At the r2SCAN meta-GGA level, LaNiGa(11-20) in P6₃/mmc (film 8.5 angstroms in thickness) shows a surface energy per unit area of 1.2 J/m2.
At the HSE06 hybrid DFT level, B₅P₂AsSb₂(11-20) in R3m (film 6.9 angstroms in thickness) (remark: doubtful: it includes the strain energy of another functional's geometry) shows a surface energy per unit area of 1.3 J/m2.
According to DFT (PBEsol), Ca₃Ni₂Ga₄(010) in C2/m (film 4.3 angstroms in thickness) has a surface energy per unit area of 1.0 J/m2.
According to DFT (PBEsol), PdAu₄Ag₃(100) in I4/mmm (film 10.1 angstroms in thickness) has a surface energy per unit area of 1.3 J/m2.
According to HSE06 hybrid DFT, the (001) surface of WPt12 in Im-3 (11.1 Å film) (remark: doubtful: it includes the strain energy of another functional's geometry) has a surface energy per unit area of 1.9 J/m2.
According to HSE06 hybrid DFT, the (10-10) surface of Ru2Ir2CuAl3 in R-3m (6.1 Å film) (remark: doubtful: it includes the strain energy of another functional's geometry) has a surface energy per unit area of 2.8 J/m2.
At the rSCAN level, ordered Ga₀.₂Al₀.₈N(100) in I-4 (film 10.4 angstroms in thickness) (remark: doubtful: it includes the strain energy of another functional's geometry) shows a surface energy per unit area of 4.4 J/m2.
At the HSE06 hybrid DFT level, ordered MgZr₀.₅Ti₀.₅(110) in P4mm (film 10.5 angstroms in thickness) (remark: doubtful: it includes the strain energy of another functional's geometry) shows a surface energy per unit area of 1.4 J/m2.
According to DFT (PBEsol), V₃Mo(010) in Cmcm (film 12.6 angstroms in thickness) has a surface energy per unit area of 2.8 J/m2.
At the HSE03 level, Ca₂AsH(100) in P4/nmm (film 8.7 angstroms in thickness) (remark: doubtful: it includes the strain energy of another functional's geometry) shows a surface energy per unit area of 0.6 J/m2.
According to HSE06 hybrid DFT, CoNi₃(11-20) in R-3m (film 6.1 angstroms in thickness) (remark: doubtful: it includes the strain energy of another functional's geometry) has a surface energy per unit area of 1.6 J/m2.
At the r2SCAN meta-GGA level, ordered W₀.₅Mo₀.₅Ge₂(010) in Cmmm (film 16.4 angstroms in thickness) shows a surface energy per unit area of 1.6 J/m2.
According to r2SCAN meta-GGA, MoCrC(11-20) in P3m1 (film 7.3 angstroms in thickness) has a surface energy per unit area of 3.1 J/m2.
At the r2SCAN meta-GGA level, Ta₆Nb(100) in C2/m (film 10.3 angstroms in thickness) shows a surface energy per unit area of 2.7 J/m2.
At the DFT (PBEsol) level, Co₃AuSn₂(10-10) in P-3m1 (film 3.7 angstroms in thickness) shows a surface energy per unit area of 1.3 J/m2.
According to DFT (PBEsol), Fe₃AlSi₂(110) in P4/mmm (film 3.9 angstroms in thickness) has a surface energy per unit area of 2.3 J/m2.
At the PET-OMat-S (machine-learned potential) level, HfCo₄Ge₆(001) in I-42m (film 12.8 angstroms in thickness) shows a surface energy per unit area of 1.2 J/m2.
At the PET-OMat-S (machine-learned potential) level, La₂CrGa₆(110) in Fm-3m (film 12.6 angstroms in thickness) (remark: not the ground state) shows a surface energy per unit area of 1.1 J/m2.
According to r2SCAN meta-GGA, Fe₄Pt₃Pd₂(001) in C2/m (film 7.7 angstroms in thickness) has a surface energy per unit area of 2.0 J/m2.
According to PET-OMat-S (machine-learned potential), the (100) surface of SrCo2GeP in I4mm (3.8 Å film) has a surface energy per unit area of 1.2 J/m2.
At the HISS level, the (010) surface of Sb₂Se₃ (antimony selenide) in P2₁/m (film 4.0 angstroms in thickness) (remark: doubtful: it includes the strain energy of another functional's geometry) shows a surface energy per unit area of 0.0 J/m2.
At the r²SCAN+SOC level, Cu₃Sn(100) in I4/mmm (film 5.7 angstroms in thickness) shows a surface energy per unit area of 1.2 J/m2.
At the optB88-vdW level, BaMg₂Ag₂Ga₂(10-11) in R-3m (film 11.6 angstroms in thickness) (remark: doubtful: it includes the strain energy of another functional's geometry) shows a surface energy per unit area of 0.9 J/m2.
At the EAM (force field) level, NiCu₄(110) in I4/m (film 11.9 angstroms in thickness) shows a surface energy per unit area of 2.4 J/m2.